## lanthanum fluoride LaF₃ [Pnma]
hybrid DFT (HSE06) results
calculated Eg (direct): 9.74 eV
experimental value: LaF3 (P-3c1): band gap 9.7 eV